Calculated properties

As on the Te site (site 2 of 3) in Cd4SeTe3 [Pc, monoclinic] (1 in 12) was studied in HSE06 (remark: doubtful: it includes the strain energy of another functional's geometry), where its energy of substitution equals 1.9 eV.
As on the S site (site 5 of 8) in Sn3Pt2S8Se2 [P3m1, trigonal] (1 in 24) was studied in optB88-vdW (remark: doubtful: it includes the strain energy of another functional's geometry), where its energy of substitution equals 0.8 eV.
Within PBEsol, Hg on the Cd site in CCdTS (Cu2CdSnS4) [Pmn21, orthorhombic] (1 in 4) is found to have an energy of substitution of 0.8 eV.
Within r2SCAN+D3(BJ), S substituting for O in Rb2PdN2O4Cl2 [Cmce] (1 in 16) is found to have an energy of substitution of 1.8 eV.
Within r2SCAN+D3(BJ), Br on the Se site in TaW3S6Se2 [Pmm2, orthorhombic] (1 in 4) is found to have an energy of substitution of -0.2 eV.
Within r2SCAN, Lu on the Sn site in IrSn intermetallic [P-3m1, trigonal] (1 in 18) is found to have an energy of substitution of -1.0 eV.
Si on the Ga site in molybdenum gallium carbide (Mo2Ga2C) [P63/mmc, hexagonal] (1 in 16) was studied in SOGGA (remark: doubtful: it includes the strain energy of another functional's geometry), where its energy of substitution equals -0.1 eV.
Within PBEsol, Sb on the Al site (site 1 of 2) in D022 titanium trialuminide (1 in 27) is found to have an energy of substitution of 0.5 eV.
N on the C site (site 5 of 5) in silicon carbide (SiC) [P3m1, trigonal] (1 in 20) was studied in r2SCAN, where its energy of substitution equals 0.2 eV.
Ge on the Se site in zinc-blende ZnSe (1 in 16) was studied in PBEsol (remark: doubtful), where its energy of substitution equals 3.7 eV.
Within PBEsol, Cl on the Br site in EuBrI [Pnma, orthorhombic] (1 in 8) is found to have an energy of substitution of -0.4 eV.
Sc on the Hf site in hafnium titanium phosphide (HfTiP) [P31m, trigonal] (1 in 9) was studied in PBEsol, where its energy of substitution equals -0.2 eV.
Within LDA, As substituting for Se (site 4 of 6) in MgCd3Zn2Se6 [Cm] (1 in 18) (remark: doubtful: it includes the strain energy of another functional's geometry) is found to have an energy of substitution of 2.2 eV.
Cr on the Zn site in zinc-blende ZnS [F-43m, cubic] (1 in 16) was studied in r2SCAN, where its energy of substitution equals 1.2 eV.
W on the Ti site (next to 4 Co, 1 Ir and 9 Ti) in Ti4IrCo intermetallic [P4/mmm, tetragonal] (1 in 16) was studied in HSE06 (remark: doubtful), where its energy of substitution equals 0.4 eV.
Ge on the C site (next to 4 Ta and 2 W) in tantalum tungsten titanium carbide (Ta2W3TiC6) [P4mm, tetragonal] (1 in 24) was studied in BEEF-vdW (remark: doubtful: it includes the strain energy of another functional's geometry), where its energy of substitution equals 4.5 eV.
Within PBEsol, Zn on the Mg site in MgHf2Zr intermetallic [P4mm, tetragonal] (1 in 9) is found to have an energy of substitution of -0.1 eV.
Within r2SCAN, Bi on the Se site in CuGa2AsSe2 [I-4m2, tetragonal] (1 in 10) is found to have an energy of substitution of 1.9 eV.
Within r2SCAN, Pb substituting for Sb in Zr5RuSb3 [P63/mcm] (1 in 12) is found to have an energy of substitution of 0.6 eV.
Sn on the Pb site (8-fold site) in Th5Pb4 intermetallic [P63/mcm, hexagonal] (1 in 16) was studied in SCAN+rVV10 (remark: doubtful: it includes the strain energy of another functional's geometry), where its energy of substitution equals -0.3 eV.
Within PBEsol, Pb on the Ga site in indium gallium aluminum arsenide (In2GaAlAs4) [I-42m, tetragonal] (1 in 5) (remark: doubtful) is found to have an energy of substitution of 1.2 eV.
Ag substituting for Pt (8-fold site) in YPt3As [I4mm] (1 in 15) was studied in HSE06, where its energy of substitution equals 1.4 eV.
S substituting for N in LaRh2B2N [I4/mmm] (1 in 5) was studied in MS-PBEl (remark: doubtful: it includes the strain energy of another functional's geometry), where its energy of substitution equals 1.0 eV.
Within vdW-DF2, Ta on the Cu site in chalcopyrite CuBSe2 (1 in 8) (remark: doubtful: it includes the strain energy of another functional's geometry) is found to have an energy of substitution of 3.6 eV.
F on the O site in barium strontium ruthenium oxide (Ba2SrRuO6) [R-3, rhombohedral] (1 in 18) was studied in PBEsol (remark: not the ground state), where its energy of substitution equals -2.2 eV.
Within r2SCAN+SOC, Cd on the Au site (5-fold site) in LaAu3In4 intermetallic [P4/mmm, tetragonal] (1 in 12) (remark: doubtful: it includes the strain energy of another functional's geometry) is found to have an energy of substitution of 0.8 eV.
Pb on the Ga site in Heusler MnRu2Ga [Fm-3m, cubic] (1 in 8) was studied in r2SCAN (remark: not the ground state), where its energy of substitution equals 2.3 eV.
Zn on the Ge site in dinickel germanide (Ni2Ge) [P63/mmc, hexagonal] (1 in 12) was studied in r2SCAN, where its energy of substitution equals 0.1 eV.
Sb on the Mo site in WC-type molybdenum monocarbide (1 in 18) was studied in r2SCAN+SOC (remark: doubtful: it includes the strain energy of another functional's geometry), where its energy of substitution equals 5.9 eV.
Within LDA, Cu on the Ni site in UNiSn intermetallic [F-43m, cubic] (1 in 8) is found to have an energy of substitution of 0.9 eV.
Within r2SCAN, C on the P site in BaGaP2O8 [P-3, trigonal] (1 in 6) is found to have an energy of substitution of 6.8 eV.
Pb on the Ga site in RhCoZnGa intermetallic [F-43m, cubic] (1 in 8) was studied in PBEsol, where its energy of substitution equals 2.1 eV.